DFT results

When a Sb-on-Nb substitution (13-fold site) in a sheet of Nb2Se (substituted fraction x = 1/16) is calculated with vdW-DF2, the calculated HOMO-LUMO energy gap ΔE_HL is 0.000 eV.

We ran PBEsol on a neutral Cu vacancy in CuSiTb in P63/mmc, hexagonal (supercell size: 24 atoms, reference: pure elements) and found that its defect formation energy is 1.33 eV.

We ran rVV10 on a Se-on-S substitution (site 4 of 7) in ordered Hf0.75Zr0.25S1.75Te0.25 in P3m1, trigonal (substituted fraction x = 1/28) and found that its density of electronic states g(E) within roughly 0.4 eV on either side of the Fermi level is 0.195 states/eV per atom.

When Au2BiNi6SbSn4 in P1, triclinic is calculated with HSE06, the calculated band gap E_g is 0.00 eV.